Computed values

1. hexagonal Ti<sub>2</sub>VAlC<sub>2</sub> in P6<sub>3</sub>mc: PET-OMat-S (machine-learned potential) Hill shear modulus 121.7 GPa, Young's modulus (Voigt–Reuss–Hill average) 292.2 GPa, elastic tensor component C<sub>11</sub> 336.2 GPa, elastic tensor component C<sub>12</sub> 86.59 GPa, elastic tensor component C<sub>13</sub> 84.13 GPa, elastic tensor component C<sub>33</sub> 286.8 GPa
2. PtPbS in Pca21: PET-MAD-S 1.6 (machine-learned potential) Hill shear modulus 48.70 GPa, Young's modulus (Voigt–Reuss–Hill average) 126.1 GPa, Hill-averaged Poisson ratio 0.295, longitudinal sound velocity v<sub>l</sub> (polycrystalline) 3.796 km s⁻¹, transverse wave speed c<sub>T</sub> in a polycrystalline solid 2.047 km s⁻¹, elastic-constant Debye temperature T<sub>D</sub> 247.8 K
3. rhombohedral Ag<sub>2</sub>PbSnCl<sub>6</sub> in R3: LDA Hill shear modulus 4.48 GPa, Young's modulus (Voigt–Reuss–Hill average) 12.78 GPa, elastic tensor component C<sub>11</sub> 54.81 GPa, elastic tensor component C<sub>12</sub> 48.56 GPa, elastic tensor component C<sub>13</sub> 26.57 GPa, elastic tensor component C<sub>33</sub> 22.39 GPa
4. orthorhombic ordered AuGa<sub>0.5</sub>Al<sub>0.5</sub>O<sub>2</sub> in Pmma: PBEsol Hill shear modulus 66.42 GPa, Young's modulus (Voigt–Reuss–Hill average) 177.8 GPa, Hill-averaged Poisson ratio 0.338, longitudinal sound velocity v<sub>l</sub> (polycrystalline) 5.212 km s⁻¹, transverse wave speed c<sub>T</sub> in a polycrystalline solid 2.577 km s⁻¹